Computed values

When the reaction O-H* + AlMe3 → O-AlMe2* + CH4 (first ligand exchange) on α-quartz SiO2(0001) (9.7 geminal silanols nm⁻²) (1.44 nm² cell) is calculated with rev-vdW-DF2//r2SCAN+rVV10 (remark: not checked against measurements), the adsorption energy before reaction (negative if bound) is -0.83 eV, the reaction energy after desorption of the gaseous product, relative to the separated reactants is -1.90 eV, the energy of reaction from isolated reactants to isolated products, at the best site identified is -2.64 eV, the energy change from separated reactants to products still adsorbed on the surface is -2.06 eV and the desorption energy of the volatile product is 0.16 eV.